Simulation summary

Task: estimate the rev-vdW-DF2 result for the band of the antisymmetric Si-H stretch of SiH2 bonded to Cl and Si (one mode per cell) at the reacting site after the step SiH2Cl2(g) → SiH2Cl* + Cl* (at two neighbouring top atoms (bare Si and bare Si)) on otherwise hydrogen-terminated Si(111) surface (1.2 nm² per periodic cell) (remark: the product may have lower forms).
Answer: harmonic wavenumber 2151 cm-1

Task: estimate the rev-vdW-DF2 result for the band of the Si-O stretch of O bonded to Hf and Si (mixed with the Hf-O stretch of O bonded to Hf and Si; one mode per cell) at the reacting site before the step Hf-O-H* + TiCl4 → Hf-O-TiCl3* + HCl (earlier: HfCl4 binds at O-H and loses Cl as HCl, then H2O replaces the grafted group's Cl with OH, releasing HCl (three times)) on alpha-cristobalite SiO2 (101) surface carrying 4.9 × 10¹⁴ single silanols/cm² (1.6 nm² per periodic cell) (remark: such values missed their lab check in r2SCAN+rVV10).
Answer: harmonic wavenumber 1021 cm-1